First-principles data

Q: What does r2SCAN give for the palladium zinc antimonide Pd8ZnSb2 [Immm]?
A: The electrons per atom (filled shells, Sb 5p) is 3.2 and the band centre from the Fermi level (filled shells, Sb 5p) is -4.69 eV.

Task: estimate the r2SCAN+U+rVV10 result for the cesium potassium iron chloride Cs2KFeCl6 [Fm-3m].
Answer: electrons per atom (filled shells, Cs 5p) 6.0, band centre from the valence band top (filled shells, Cs 5p) -6.00 eV, electrons per atom (filled shells, K 3p) 6.0, band centre from the valence band top (filled shells, K 3p) -11.16 eV, electrons per atom (filled shells, Fe 3d) 5.7 and band centre from the valence band top (filled shells, Fe 3d) -5.61 eV